Mo (110), bare, reaction MoCl5 → MoCl4* + Cl* at a full inhibitor layer of 1-octanethiol (bound by OctSH → C8H17S* + ½ H2; 5.9 per nm²), less one molecule per cell,, supercell area of 1.54 nm²
functional: r2SCAN+rVV10
remark: not checked against measurements; the inhibitors move aside, over an unknown barrier; the reference layer relaxed to a lower form
ΔE_rxn (separated reactants → adsorbed products): -3.18 eV

reaction Ru(cymene)(tmm)* + O* → Ru(cymene)* + CH2C(CH2)CH2O* on Ru(0001), cymene: p-cymene, tmm: trimethylenemethane
functional: r2SCAN+rVV10//rev-vdW-DF2
remark: this method puts whole depositions too far uphill
reaction energy with each species adsorbed separately: -1.83 eV